DFT results

PBE run on β-NaFeO2-type InLiS2, shear strain of +2.25% between the [100] and [010] directions finished: mean NN distance = 2.464 Å, shortest bond length from S to its first coordination sphere = 2.449 Å, maximum distance from S to its first-shell neighbors = 2.502 Å
PBE run on NbTaO5 [Pm], (010) plane strained biaxially by +2%, remaining dimensions unchanged finished: mean NN distance = 1.935 Å, shortest bond length from Nb to its first coordination sphere = 1.887 Å, maximum distance from Nb to its first-shell neighbors = 2.366 Å
PBE run on CaNi2 [Fd-3m], on the lattice of CaPd2 finished: mean NN distance = 2.894 Å, average distance from the Ni site to its 6 nearest neighbors = 2.737 Å
PBE run on GeSiO4 [P-421m], on the lattice of SnSiO4 finished: mean NN distance = 1.877 Å, average distance from the Ge site to its 6 nearest neighbors = 1.995 Å
PBEsol run on HfSi [Cmmm], on the lattice of TiSi finished: mean NN distance = 2.617 Å, average distance from the Hf site to its 12 nearest neighbors = 2.720 Å
PBE run on InSbTe3, two-dimensional structure, uniaxial strain of -1% parallel to the shortest primitive vector (remark: doubtful: the cells may differ in a second way, such as a distortion that only some of them made, so their differences needn't come from the stated change) finished: mean NN distance = 2.950 Å, out-of-plane distance between the outermost atoms = 7.191 Å, shortest bond length from In to its first coordination sphere = 2.877 Å, maximum distance from In to its first-shell neighbors = 3.753 Å, resulting in-plane strain in the transverse direction = 2.196 %
r2SCAN run on In5Al2GaSe8 [C2], on the lattice of In5Al2GaTe8 finished: mean NN distance = 2.649 Å, average Se-site bond length (first coordination sphere) = 2.700 Å
PBE run on TiHfCr2N4 [P2/m], shear strain of +1.2% between the [100] and [010] directions finished: mean NN distance = 2.108 Å, shortest bond length from Hf to its first coordination sphere = 2.181 Å, maximum distance from Hf to its first-shell neighbors = 2.193 Å
PBEsol run on NiIr7 [C2/m], (100) plane strained biaxially by +2.4%, remaining dimensions unchanged finished: mean NN distance = 2.703 Å, shortest bond length from Ir to its first coordination sphere = 2.695 Å, maximum distance from Ir to its first-shell neighbors = 2.762 Å
PBEsol run on AlW3C2 [P63/mmc], under uniaxial strain of -2.4% in the [0001] direction, other dimensions fixed finished: mean NN distance = 2.211 Å, shortest bond length from Al to its first coordination sphere = 2.747 Å, maximum distance from Al to its first-shell neighbors = 3.035 Å
PBE run on MgO [Fm-3m], -2.4% biaxial strain in the (001) plane, other dimensions held finished: mean NN distance = 2.072 Å, shortest bond length from Mg to its first coordination sphere = 2.072 Å, maximum distance from Mg to its first-shell neighbors = 2.123 Å
PBEsol run on MgZn2-type Fe2Sc, (10-10) plane strained biaxially by -3%, remaining dimensions unchanged finished: mean NN distance = 2.470 Å, shortest bond length from Fe to its first coordination sphere = 2.300 Å, maximum distance from Fe to its first-shell neighbors = 2.429 Å